Q: What does DFT-PBEsol give for CsLiNiF6 (P312, no. 149)?
A: The shear modulus (Hill average) is 11.98 GPa, the Young's modulus (Hill average) is 31.28 GPa, the elastic constant C11 is 41.88 GPa, the elastic constant C12 is 17.42 GPa and the elastic constant C13 is 17.73 GPa.